Simulation summary

The (10-10) surface of HfNiAuAl in P-3m1 (3.7 Å film) was studied in WC, where its E_vac − EF equals 3.7 eV.
Within DFT-PBEsol, a neutral Te vacancy (7-fold site) in SrTe2 in Pnma (24-atom cell, Sr-rich) is found to have an E_form of -0.2 eV.
Within DFT-HSE06, Pt substituting for Fe in CaMnFeSi2 in I-4m2 (1 in 5) (remark: doubtful: it includes the strain energy of another functional's geometry) is found to have a ΔE_sub of -2.7 eV.
Cr₂W₃ in #123 was studied in PET-OMat-S (machine-learned potential), where its bulk modulus B equals 272 GPa.
Within DFT-PBEsol, the (010) surface of Ta2Mo2C3 in C2/m (7.7 Å film) is found to have a theoretical electronic band gap of 0.0 eV.
The (110) surface plane of CHf₂N₂Nb in #107 (4.5 Å thin film) was studied in DFT-HSE06 (remark: doubtful: it includes the strain energy of another functional's geometry), where its E_surf equals 1.6 J m⁻².
The point defect Sr_Na in double perovskite Cl₆Cs₂NaYb (1 of 4 replaced) was studied in DFT-PBEsol (remark: doubtful), where its DOS near EF (about ±0.4 eV) equals 1.873 states/eV per atom.
Pt substituting for Cu in V4AuCuC2 in P-6m2 (1 in 4) was studied in DFT-r2SCAN, where its ΔE_sub equals -1.8 eV.